DFT results

crystal & system & method & remark & ²H quadrupole coupling constant C_Q [MHz] & quadrupole asymmetry parameter η \\
\hline
amorphous InGaZnO4 & H atom (of a hydroxyl; nearest O at 0.974 and 2.32 Å; its O has Ga at 1.88 Å (which has 4 O), Zn at 2.09 Å (5 O), Zn at 2.25 Å (5 O)) at interstitial H (charge +1; as a hydroxyl; nearest metals Ga at 2.4 Å, Zn at 2.5 Å, Zn at 2.7 Å, Zn at 2.8 Å and Ga at 3.0 Å) & LAK on r²SCAN geometries & such values missed their lab check, which had only other elements; a learned potential made the glass & 0.272 & 0.05 \\